hybrid DFT (HSE06) run on HfZrCo₂Zn (Imm2), under uniaxial strain of +1.5% in the [010] direction finished: volume = 15.5 Å³ per atom
DFT (PBEsol) run on InAl2P3 (Imm2) (remark: without LO-TO splitting) finished: highest zone-center phonon frequency = 438 cm⁻¹
DFT (r2SCAN) run on Nb2PdPt5 (C222) finished: mean distance from Pt to its 12 nearest neighbours = 2.804 Å
SevenNet-0 (machine-learned potential) run on Cs₂PdClBr₃ (Amm2) finished: shear modulus (Hill average) = 3.47 GPa, Young's modulus (Hill average) = 9.06 GPa, Poisson's ratio (Hill average) = 0.304, longitudinal speed of sound in a polycrystal = 1.866 km/s, transverse speed of sound in a polycrystal = 0.990 km/s, elastic Debye temperature = 93.79 K